Calculated properties

formula, symmetry, theory, shear modulus μ [GPa], elastic modulus [GPa]
ClF4KRb2SeZr, "P4mm, tetragonal", DFT (r2SCAN), 10, 25